Calculated properties

[r²SCAN] Mo2NbZrSiGe (space group Pm), periodic 1/1 multilayer: Si–neighbour distance averaged over the 9 closest atoms = 2.664 Å, Ge–neighbour distance averaged over the 9 closest atoms = 2.700 Å